Computed values

RPBE on r²SCAN geometries predicts that vanadium diffusion by exchange with a vacancy in cubic tungsten (Pm-3n) (on the W sublattice, in a pair with one W vacancy) (remark: not checked against measurements) has a migration barrier (along [100]) of 2.66 eV, a upper bound on the migration barrier (in all three dimensions) of 2.81 eV, a top of the highest hop in which the guest moves (above the lowest guest-vacancy pair) of 2.30 eV and a solute-vacancy binding energy (positive if they attract) of -0.05 eV.